trigonal ordered PtSe1.5S0.5 (space group P-3m1, trigonal) was studied in r²SCAN+rVV10, where its average DOS within approximately ±0.4 eV of the Fermi level equals 0.152 states/eV per atom.